At the DFT (PBE) level, a neutral Zr vacancy in C1 Hf1 N1 Zr1 (Pmn2_1) (32-atom supercell) shows an electronic DOS in a window of about ±0.4 eV centered on the Fermi energy of 0.316 states/eV per atom.
According to DFT (PBE), Ge1 Si1 Ta1 (P3_212) has an electronic DOS in a window of about ±0.4 eV centered on the Fermi energy of 0.320 states/eV per atom.